Al1 Ga2 In2 Sb5 [#160]; PET-MAD-S 1.6 (machine-learned potential); VRH shear modulus G 23.83 GPa; E_VRH 60.88 GPa; elastic stiffness constant C11 80.79 GPa; elastic stiffness constant C12 28.95 GPa; elastic stiffness constant C13 25.02 GPa; elastic stiffness constant C33 90.69 GPa